Simulation summary

Q: What does HSE06+BSE give for Rb3SeO4F (space group P-43m)?
A: The lowest direct exciton binding energy is 2.641 eV and the real part of the complex refractive index at 589 nm with excitonic effects is 1.607.

Q: What does HSE06+BSE give for HfO₂ (space group Pca2₁, orthorhombic)?
A: The lowest direct exciton binding energy is 0.583 eV, the lowest optically allowed excitonic transition energy is 5.747 eV and the real part of the complex refractive index at 589 nm with excitonic effects is 2.247.
In experiments on HfO2 (phase not stated), the refractive index is 1.95 (infrared).

Q: What does G0W0+BSE give for beta-BrNZr?
A: The lowest direct exciton binding energy is 0.381 eV and the real part of the complex refractive index at 589 nm with excitonic effects is 2.572.

Task: estimate the HSE06+BSE result for double perovskite Ba₂O₆SbSc (under biaxial strain of +2.25% in the (001) plane).
Answer: lowest direct exciton binding energy 0.480 eV and real part of the complex refractive index at 589 nm with excitonic effects 2.160

Q: What does HSE06+BSE give for CdO₆TeTi (space group P312, trigonal)?
A: The lowest direct exciton binding energy is 0.851 eV, the lowest optically allowed excitonic transition energy is 3.495 eV and the real part of the complex refractive index at 589 nm with excitonic effects is 2.203.

Q: What does HSE06+BSE give for Ca₂LaO₆Ta (space group R3̄, rhombohedral) (under biaxial strain of -0.8% in the (0001) plane) (remark: doubtful)?
A: The lowest direct exciton binding energy is 0.975 eV, the lowest optically allowed excitonic transition energy is 4.769 eV and the real part of the complex refractive index at 589 nm with excitonic effects is 2.150.

Q: What does HSE06+BSE give for NbO₆SbSr (space group Cm, monoclinic) (fixed BaNbSbO₆ cell)?
A: The lowest direct exciton binding energy is 1.103 eV, the lowest optically allowed excitonic transition energy is 3.517 eV and the real part of the complex refractive index at 589 nm with excitonic effects is 2.031.

Task: estimate the G0W0+BSE result for orthorhombic LaO₄Ta (remark: doubtful).
Answer: lowest direct exciton binding energy 0.412 eV and real part of the complex refractive index at 589 nm with excitonic effects 2.228